Simulation summary

When Pd$_2$SnS$_6$ (C2/m) (lattice parameters set to Pd$_2$GeS$_6$ values) is calculated with PBEsol, the harmonic mean of the directional hole effective masses is 0.866 m_e. We ran PBEsol on BaPbSn$_2$O$_6$ (Pmm2) (-1.5% (010) biaxial strain) (remark: doubtful) and found that its harmonic mean of the directional hole effective masses is 1.328 m_e. We ran HSE06+D3 on C$_{20}$H$_{16}$Br$_2$ (P-1) (+1.5% (001) biaxial strain, out-of-plane dimension fixed) (remark: doubtful) and found that its harmonic mean of the directional hole effective masses is 6.501 m_e. When Li$_3$AuI$_4$ (Amm2) (lattice parameters set to Li$_3$AgI$_4$ values) is calculated with PBEsol+U, the harmonic mean of the directional hole effective masses is 0.679 m_e.